We ran optB88-vdW on a two-dimensional crystal of 1T-TaSe2 (P-3m1) (2-layer stack) and found that its energy of cleavage is 0.45 J/m². We ran PET-MAD-S 1.6+D3(BJ) (machine-learned potential) on a sheet of Hf2Se3S3 (Pm) (2 layers) and found that its energy of cleavage is 0.34 J/m². We ran PET-OMat-S+D3(BJ) (machine-learned potential) on a sheet of beta-GaSe (P63/mmc) (2 layers) and found that its energy of cleavage is 0.30 J/m². When a two-dimensional crystal of ordered W0.5Mo0.5SSe (Cm) (5-layer stack) is calculated with PET-OMAD-S+D3(BJ) (machine-learned potential), the energy of cleavage is 0.92 J/m².